[RPBE//rev-vdW-DF2] MoO2Br2 adsorbed on Zn-precovered Mo(110) with 14.3 Zn atoms per nm², 1.12 nm² cell (remark: the same calculation in rev-vdW-DF2 missed its lab check on clean surfaces; it may split as it lands): adsorption energy difference from the bare surface (positive if weaker) = 3.37 eV
[r2SCAN+rVV10//rev-vdW-DF2] H2 adsorbed on Cl-precovered Rh(111) with 4.0 Cl atoms per nm², 1.01 nm² cell (remark: the same calculation in rev-vdW-DF2 missed its lab check on clean surfaces; it may split as it lands; the slab's lower magnetic state isn't used): adsorption energy difference from the bare surface (positive if weaker) = 0.13 eV
[RPBE//rev-vdW-DF2] Ru(cyclo[CH2CHCHCHCHCH]) adsorbed on Ru(0001) precovered with 9.8 O per nm², 1.02 nm² cell (remark: the same calculation in rev-vdW-DF2 missed its lab check on clean surfaces; it binds differently on the clean surface): adsorption energy difference from the bare surface (positive if weaker) = 0.00 eV
[rev-vdW-DF2] atomic H adsorbed on Ir(111) precovered with 1.2 (MeCp) per nm², 1.61 nm² cell (remark: this method missed its lab check on clean surfaces; the clean surface's cell may differ in width): adsorption energy difference from the bare surface (positive if weaker) = 0.08 eV
[RPBE//rev-vdW-DF2] Ni(iPr-amd)2 adsorbed on Al/Ni-terminated NiAl(110) precovered with 7.3 CH3 per nm², 1.64 nm² cell, iPr-amd: N,N'-diisopropylacetamidinate (remark: the same calculation in rev-vdW-DF2 missed its lab check on clean surfaces; it binds differently on the clean surface): adsorption energy difference from the bare surface (positive if weaker) = -0.08 eV
[optB88-vdW//rev-vdW-DF2] Co(CO)3(NO) adsorbed on a silicon-terminated CoSi2(111) slab precovered with 2.7 cobalt atoms per nm², 1.12 nm² cell (remark: the same calculation in rev-vdW-DF2 missed its lab check on clean surfaces; an adsorbed state may be short-lived; it may split as it lands; it binds differently on the clean surface): adsorption energy difference from the bare surface (positive if weaker) = -1.45 eV